Task: estimate the PBEsol+DMFT result for MoGaOF2 (P4/mmm).
Answer: largest local d moment surviving at long times in the paramagnet 1.891 μ_B and largest instantaneous d-electron local moment 2.283 μ_B

Q: What does MACE-MPA-0 (machine-learned potential) give for MoMnIr6 (P-6m2) (remark: not the ground state)?
A: The bulk modulus K is 294 GPa.

Q: What does r²SCAN give for Ga3AlN3P (Imm2) (Cm order with 42% unlike pairs)?
A: The E_f is -0.6 eV atom⁻¹.

Task: estimate the HSE06 result for ZrPdGe (Pnma).
Answer: bulk modulus K 162 GPa

Q: What does PBEsol give for Ti2NbCo3 (Amm2)?
A: The mean atomic volume is 13 Å^3/atom.

Q: What does OFR2 give for HfZrTaSe6 (P3m1)?
A: The DOS near EF (about ±0.2 eV) is 0.319 states/eV per atom.

Task: estimate the rVV10 result for WSTe (P2/m) (constrained to the TiSTe lattice).
Answer: bulk modulus K 33 GPa

Task: estimate the HSE06 result for Cs2PbTe2 (Ibam).
Answer: a-axis lattice constant 8.457 Å, lattice parameter b 15.63 Å, cell parameter along the c axis 7.865 Å, density ρ 4.653 g/cm3, mean nearest-neighbour (NN) spacing 3.438 Å and shortest center-to-vertex distance in the Te coordination polyhedron 3.153 Å